Simulation summary

compound; case; theory; remark; d_C-H [Å]
amorphous SiO2 with 4.1 Si-CH3 per nm²; "surface C atom (bonded to 3 H; 1.0 Å below the adsorbate-free surface's top heavy atom) beside reacted OH (bonded to the surface, from which CH3 came loose), coverage 0.69 per nm²"; r2SCAN+rVV10; "one small patch, and a learned potential made the glass; other products may be lower"; 1.08